DFT results

With HSE06+D3, we obtain for C24H20Si in No. 114 ((110) in-plane biaxial strain of -0.5%) a calculated min. direct gap of 5.159 eV, a strain-induced change in total energy of -0.009 meV atom⁻¹ and a direction-averaged in-plane stress σ_ip (positive for tension) of -0.062 GPa.
Calculations on AlB3N4 in No. 8 with GFN1-xTB (tight binding) (remark: doubtful: it relaxed to a cell whose proportions differ from the given one's by over 8%) yield a calculated min. direct gap of 0.439 eV.
With HSE06@PBE, we obtain for Ga4Al3As7 in No. 5 (ordering with C2 symmetry, 62% of pairs unlike) a calculated min. direct gap of 1.812 eV.
With evGW@r2SCAN, we obtain for Mg2PbZnTe4 in No. 8 (fixed Mg2CdZnTe4 cell) a calculated min. direct gap of 2.148 eV.
Calculations on Sr2Al3GaSe8 in No. 6 (fixed Ba2Al3GaSe8 cell) with DFT (PBEsol) yield a calculated min. direct gap of 2.651 eV.
Calculations on Sr2GeO4 in No. 139 with HSE06 hybrid DFT yield a calculated min. direct gap of 4.952 eV and a median optical transition energy E_med of 11.35 eV.
With HSE06+D3, we obtain for HSbTe2 in No. 12 a calculated min. direct gap of 1.092 eV.
Calculations on palmierite-type Ba3P2O8 with HSE06 hybrid DFT yield a calculated min. direct gap of 7.069 eV.